First-principles data

PBEsol on r²SCAN+rVV10 geometries predicts that a free-standing (111) slab of monoclinic (P21/c) Hf0.5Zr0.5O2 with 5 cation layers (alternating Hf/Zr layers, coverage of 3 NH3 per 49 Å² surface cell on each side) (remark: not checked against measurements; sensitive to the arrangement of H) has an absolute vacuum-level difference between the two surfaces of 0.01 eV.
LDA on r²SCAN+rVV10 geometries predicts that a free-standing (100) film of 6 cation layers cut from non-polar orthorhombic (Pbcn) ZrO2 (indexed on a 5.0 × 5.6 × 5.2 Å cell, bare) (remark: not checked against measurements; the Pbcn crystal isn't quite a minimum; it may have no barrier to the lower form; only metastable) has an absolute vacuum-level difference between the two surfaces of 0.00 eV.